First-principles data

## Ca2NiTe4O10Cl2 (P-1)
hybrid DFT (HSE06) results
a: 5.502 Å
unit cell dimension b: 7.185 Å
c: 8.775 Å

## Sc$_{4}$ZrAg$_{5}$ (P4/mmm), (101) face, 9.9 Å thin film
DFT (r2SCAN) results
work function Φ: 3.54 eV